Within DFT-r2SCAN, a Sb_Pb center (site 7 of 7) in monoclinic Pb7S4Se3 in Cm, no. 8 (1 in 21) is found to have a substitution energy of 1.73 eV.
Within DFT-HSE06, an In_Pt center in rhombohedral Ba4PtO6 in R-3c, no. 167 (1 in 4) (remark: doubtful: it includes the strain energy of another functional's geometry) is found to have a substitution energy of -0.49 eV.
A Si_Ga center in hexagonal Sr5Ga2Al3Sn in P-6m2, no. 187 (1 in 6) was studied in SevenNet-0 (machine-learned potential), where its substitution energy equals 0.10 eV.
Within DFT (LDA), a Sb_S center (site 1 of 3) in trigonal In5Ga3Se5S3 in P3m1, no. 156 (1 in 9) (remark: doubtful: it includes the strain energy of another functional's geometry) is found to have a substitution energy of 1.55 eV.
A Ge_As center (site 2 of 2) in trigonal In3N2As in P3m1, no. 156 (1 in 6) was studied in DFT-r2SCAN (remark: doubtful), where its substitution energy equals 0.85 eV.
An I_Se center in monoclinic La4PtSeS2 in P2/m, no. 10 (1 in 4) was studied in DFT-r2SCAN, where its substitution energy equals 1.99 eV.
Within DFT-HSE06, a Ge_Sb center (site 5 of 5) in triclinic In7P2Sb5 in P1, no. 1 (1 in 10) (remark: doubtful: it includes the strain energy of another functional's geometry) is found to have a substitution energy of 1.05 eV.
Within r²SCAN+SOC, a Zr_Sc center in orthorhombic ScTiNi in Pnma, no. 62 (1 in 8) (remark: doubtful: it includes the strain energy of another functional's geometry) is found to have a substitution energy of 0.16 eV.
In substituting for Al in MgAl2Se4 in P-42m (1 in 8) was studied in SG4, where its substitution energy equals 0.70 eV.
Cl substituting for O (next to 3 Ge) in GeSiO4 in Pmmm (1 in 32) was studied in DFT-HSE06 (remark: doubtful: it includes the strain energy of another functional's geometry), where its substitution energy equals 8.76 eV.
An Ag_Pt center in rhombohedral PtCoO2 in R-3m, no. 166 (1 in 7) was studied in r²SCAN-L (remark: doubtful: it includes the strain energy of another functional's geometry), where its substitution energy equals 0.62 eV.
A Hf_V center in orthorhombic TaV2Ge6 in C222, no. 21 (1 in 8) was studied in r²SCAN+rVV10, where its substitution energy equals -0.77 eV.
A La_Sc center in cubic ScIrCoGa in F-43m, no. 216 (1 in 8) was studied in DFT-r2SCAN (remark: doubtful), where its substitution energy equals 2.92 eV.
Within DFT-PBEsol, a P_S center in cubic BeCd3S4 in P-43m, no. 215 (1 in 16) is found to have a substitution energy of 2.46 eV.
Within DFT-HSE06, a Nb_Ta center in tetragonal TaW6Mo in P4/mmm, no. 123 (1 in 4) (remark: doubtful: it includes the strain energy of another functional's geometry) is found to have a substitution energy of 0.12 eV.
A Sc_Cu center in stannite CZGeS in I-42m, no. 121 (1 in 8) was studied in DFT-PBEsol, where its substitution energy equals -1.04 eV.
An Al_Pb center (site 1 of 2) in monoclinic MgPb4S5 in C2/m, no. 12 (1 in 12) was studied in WC (remark: doubtful: it includes the strain energy of another functional's geometry), where its substitution energy equals -0.24 eV.
An In_Cd center (site 2 of 4) in monoclinic MgCd4S2Se3 in Cm, no. 8 (1 in 12) was studied in r²SCAN+D3(BJ)-ATM (remark: doubtful), where its substitution energy equals 0.96 eV.
A Pd_Ni center (next to 4 Fe, 4 Ni and 4 Pt) in tetragonal Fe3CoPtNi3 in P4mm, no. 99 (1 in 12) was studied in PET-OMat-S (machine-learned potential), where its substitution energy equals 0.31 eV.
Within MACE-MPA-0+D3(BJ) (machine-learned potential), Si substituting for As (site 1 of 5) in In7AlAs5Sb3 in Pm (1 in 10) is found to have a substitution energy of 1.03 eV.
Within PET-MAD-S 1.6 (machine-learned potential), a Se_Sb center (site 1 of 4) in monoclinic Al6NAsSb4 in C2, no. 5 (1 in 16) is found to have a substitution energy of -1.32 eV.
Within TM, Pt substituting for Ni in Rh7Ni2 in P-31m (1 in 6) (remark: doubtful: it includes the strain energy of another functional's geometry) is found to have a substitution energy of -0.34 eV.
A Sn_Al center in hexagonal PtZn2Al in P63/mmc, no. 194 (1 in 8) was studied in DFT-PBEsol, where its substitution energy equals 1.15 eV.
An In_Sc center (site 1 of 2) in rhombohedral Y3ScO6 in R-3, no. 148 (1 in 4) was studied in vdW-DF (remark: doubtful: it includes the strain energy of another functional's geometry), where its substitution energy equals 5.78 eV.